First-principles data

amorphous InGaZnO$_{4}$ (a-InGaZnO$_{4}$), Zn atom (bonded to 4 O; to 5 O without the defect; 2.16 Å from the defect) at an O vacancy (charge +2; the missing O was bonded to 1 Ga and 2 Zn; nearest metals Zn at 2.2 Å, Ga at 2.5 Å, Zn at 2.8 Å, Ga at 3.1 Å and Ga at 3.5 Å)
functional: DFT-r2SCAN
remark: not checked against measurements; a learned potential made the glass; without the cell's charged background, about 0.2 eV higher per unit of positive charge; with the core hole its sign may differ
initial-state Zn 1s binding-energy shift (relative to its element's mean in the defect-free film): -0.18 eV
initial-state Zn 1s binding-energy shift (relative to the same atom without the defect): 0.42 eV

amorphous In-Zn oxide (In:Zn = 1:3), Zn atom (bonded to 4 O; 2.39 Å from the defect) at interstitial H (charge -1; as a hydroxyl; nearest metals Zn at 2.3 Å, Zn at 2.3 Å, Zn at 2.4 Å, Zn at 2.5 Å and Zn at 2.7 Å)
functional: DFT-r2SCAN
remark: not checked against measurements; a learned potential made the glass; it may ionize in a larger cell; metals trap two of the electrons, and in HSE06 such forms are almost never as stable as charge +1; includes a lasting rearrangement of the glass; without the cell's charged background, about 0.2 eV higher per unit of positive charge; with the core hole its sign may differ
initial-state Zn 1s binding-energy shift (relative to its element's mean in the defect-free film): -0.56 eV
initial-state Zn 1s binding-energy shift (relative to the same atom without the defect): -0.20 eV

amorphous InZnO_x (In/Zn = 1/1), Zn atom (bonded to 5 O; to 4 O without the defect; 2.11 Å from the defect) at an O vacancy holding one H (charge +1; as H on metal; the missing O was bonded to 1 In and 3 Zn; nearest metals Zn at 1.9 Å, Zn at 2.0 Å, Zn at 2.1 Å, Zn at 2.7 Å and In at 3.0 Å)
functional: DFT-r2SCAN
remark: not checked against measurements; a learned potential made the glass; includes a lasting rearrangement of the glass; without the cell's charged background, about 0.2 eV higher per unit of positive charge; with the core hole its sign may differ
initial-state Zn 1s binding-energy shift (relative to its element's mean in the defect-free film): -0.12 eV
initial-state Zn 1s binding-energy shift (relative to the same atom without the defect): -0.14 eV

In-Ga-Zn oxide (amorphous, 5:1:6 metal atomic ratio), Zn atom (bonded to 4 O; 3.79 Å from the defect) at interstitial H (charge -1; as H on metal; nearest metals In at 2.1 Å, In at 2.2 Å, In at 2.2 Å, In at 2.9 Å and Zn at 2.9 Å)
functional: DFT-r2SCAN
remark: not checked against measurements; a learned potential made the glass; usually not the lowest form at this charge; without the cell's charged background, about 0.2 eV higher per unit of positive charge; with the core hole its sign may differ
initial-state Zn 1s binding-energy shift (relative to its element's mean in the defect-free film): -0.15 eV
initial-state Zn 1s binding-energy shift (relative to the same atom without the defect): -0.04 eV